HfV3P2 (space group I4mm)
functional: DFT-LDA
volume: 13.4 Å³ per atom

CdPbSe2 (space group Pmc2_1, orthorhombic)
functional: DFT-LDA
mean electron mass: 0.48 electron masses

TaTlK2Se4 (space group I-42m, tetragonal)
functional: r2SCAN+D3(BJ)-ATM
static permittivity: 11.8

Zn3MnO4 (space group P-43m, cubic)
functional: DFT (PBEsol)
volume: 12.0 Å³ per atom

Sr3SSe2 (space group P-3m1), +1% uniaxial strain along [1-100], other dimensions held
functional: optB86b-vdW
energy relative to the unstrained cell: 0.693 meV/atom
uniaxial stress, positive in tension: 0.842 GPa

zinc-blende BeTe
functional: HSE06 hybrid DFT
calculated band gap: 2.71 eV
measured: band gap = 2.8 eV (zinc blende, 300 K, indirect, optical reflection)

PbAl3Ta2 (space group Fmmm, orthorhombic)
functional: optB88-vdW
lowest optical phonon at the zone centre (negative if imaginary): -28.01 cm⁻¹

SnPbSSe (space group P2/m, monoclinic)
functional: DFT (PBEsol)
remark: without LO-TO splitting
top optical phonon: 204 cm⁻¹

ordered PbGeS0.5Te1.5 (space group R3m, rhombohedral), +3.6% equibiaxial strain in (0001), other strain components zero
functional: HSE06 hybrid DFT
calculated smallest direct gap: 1.342 eV
energy relative to the unstrained cell: 21.82 meV/atom
mean in-plane stress, positive in tension: 3.061 GPa

L21 AlZnCu2 (space group Fm-3m, cubic)
functional: r2SCAN meta-GGA
electron-phonon coupling constant λ: 0.251
electrons' mean free path at 300 K: 25.85 nm

B4P2AsSb (space group Pmm2, orthorhombic), at 20 GPa
functional: PET-OMAD-S (machine-learned potential)
volume: 12.0 Å³ per atom

Mg2CaS3 (space group P-3m1, trigonal)
functional: HSE06 hybrid DFT
calculated smallest direct gap: 4.489 eV

V2AgGa (space group P4/mmm)
functional: MACE-MPA-0 (machine-learned potential)
remark: without LO-TO splitting
top optical phonon: 216 cm⁻¹

AlGaHgS3Se (space group P1, triclinic)
functional: r2SCAN meta-GGA
energy of formation: -0.82 eV per atom

GaW2Ta (space group P4/mmm, tetragonal)
functional: MS-PBEl
density of states within about 0.2 eV of the Fermi level: 0.684 states/eV per atom
mean Fermi velocity: 3.662 10⁵ m/s

α-PdTi, (100) biaxial strain, ε = +1.2%
functional: HSE06 hybrid DFT
density of states within about 0.2 eV of the Fermi level: 0.748 states/eV per atom
mean Fermi velocity: 3.800 10⁵ m/s
energy relative to the unstrained cell: 3.395 meV/atom
mean in-plane stress, positive in tension: 2.796 GPa

AlSc2N3 (space group Immm, orthorhombic), [010] axis strained by +3.6%, remaining dimensions unchanged
functional: SevenNet-l3i5 (machine-learned potential)
energy relative to the unstrained cell: 12.38 meV/atom
uniaxial stress, positive in tension: 9.785 GPa

ordered Mg0.8Hg0.2O (space group I4/m, tetragonal)
functional: rSCAN
calculated smallest direct gap: 2.601 eV

V3NbTa2 (space group R-3m, rhombohedral)
functional: TPSS
remark: doubtful: it includes the strain energy of another functional's geometry
energy of mixing from TaV2 and TaNb2 in the Fd-3m structure: 21.36 meV/atom

AgPF6 (space group Fm-3m, cubic)
functional: TPSSh
calculated smallest direct gap: 4.467 eV

Al3BN2P2 (space group P-4m2, tetragonal), +2.4% equibiaxial strain in (001), other strain components zero
functional: GW (G₀W₀@PBE)
calculated smallest direct gap: 1.468 eV

Hg5S4Te (space group R3m)
functional: MACE-MPA-0+D3(BJ) (machine-learned potential)
energy of formation: -0.16 eV per atom

Mn3BeS4 (space group Cm, monoclinic)
functional: HSEsol
mean electron mass: 1.34 electron masses

NbCuO3 (space group C2/m, monoclinic)
functional: DFT (PBEsol)
lowest optical phonon at the zone centre (negative if imaginary): 35.93 cm⁻¹

RhMoW6 (space group Cmmm, orthorhombic)
functional: HSE06 hybrid DFT
elastic Debye temperature: 371.4 K

FeV3Nb2 (space group R-3m, rhombohedral), (0001) biaxial strain, ε = -3%
functional: r2SCAN meta-GGA
volume: 14.1 Å³ per atom

Cr3N2 (space group R-3m, rhombohedral)
functional: rVV10
energy of formation: -0.48 eV per atom

RhPtAs (space group F-43m)
functional: vdW-DF3-opt1
remark: without LO-TO splitting
top optical phonon: 211 cm⁻¹

Cd2BeSe3 (space group P3m1, trigonal)
functional: PET-OMAD-S (machine-learned potential)
lowest optical phonon at the zone centre (negative if imaginary): 23.87 cm⁻¹
mean lattice thermal conductivity at 300 K: 3.172 W/(m K)
lattice thermal conductivity across the c axis at 300 K: 3.327 W/(m K)
lattice thermal conductivity along the c axis at 300 K: 2.863 W/(m K)
mean lattice thermal conductivity at 300 K with a single isotope of each element: 3.232 W/(m K)

ordered CdSn0.5Ge0.5N2 (space group I-4, tetragonal)
functional: HSE06 hybrid DFT
lowest optical phonon at the zone centre (negative if imaginary): 115.3 cm⁻¹

Ga3MgCa (space group I-4m2, tetragonal)
functional: PET-MAD-S 1.6 (machine-learned potential)
shear modulus (Hill average): 34.71 GPa
Young's modulus (Hill average): 85.28 GPa
elastic constant C11: 92.30 GPa
elastic constant C12: 33.46 GPa
elastic constant C13: 27.39 GPa
elastic constant C33: 110.3 GPa

Fe3MoSi2 (space group P4/mmm, tetragonal), uniaxial strain ε = -0.8% along [001]
functional: DFT (PBEsol)
lowest optical phonon at the zone centre (negative if imaginary): 145.0 cm⁻¹